crystal  space group  theory  result
Al8Cu4Pa  #139  r2SCAN meta-GGA  largest atomic moment 0.84 μB; magnetisation 0.00 T; size of the spin polarisation at Fermi level 0.0 %; lead of parallel spins over the best other order -21 meV per magnetic atom
VCoSr2O6  #225  r2SCAN+U  energy of formation -2.52 eV/atom
ZrCu2Br6  #148  vdW-DF-cx  net moment 0.00 μB/atom
ThTeS  #62  HSE06 under pressure (with r2SCAN+rVV10's cells and pressures)  least direct HSE06 gap's slope with the logarithm of the volume 3.97 eV